Computed values

Q: What does PBEsol+D3(BJ) give for Ga2S2SeTeZn in P1 (+0.8% [001] uniaxial strain)?
A: The computed band gap is 1.45 eV.